DFT results

r2SCAN+rVV10 gives Y,Ti-codoped polar orthorhombic (Pca2_1) Hf0.5Zr0.5O2 with Y on 6.25% and Ti on 3.12% of the cation sites and compensating vacancies on 1.56% of the O sites (cell and ions relaxed to zero stress, single Zr15Hf14Y2TiO63 SQS cell, single-domain state, 1 along the long axis, 3 along P measured from the fluorite phase) (remark: not checked against measurements) an e33 of -1.25 C/m2, an e31 of -1.41 C/m2, an e32 of -1.48 C/m2, an e15 of -0.15 C/m2 and an e24 of 0.73 C/m2.

r2SCAN+rVV10 gives the reaction phenol → OPh* + H* (by O-H scission, opening one of the surface's Si-O bonds) on non-crystalline SiO2 with 4.1 surface OH groups per square nanometer (1.45 nm² surface unit cell) (remark: one patch of a glass that a learned potential made; the slab has a lower form) a q_Bader of the reacting Si atom at the transition state of 3.35 e and a q_Bader of the reacting H atom at the transition state of 0.65 e.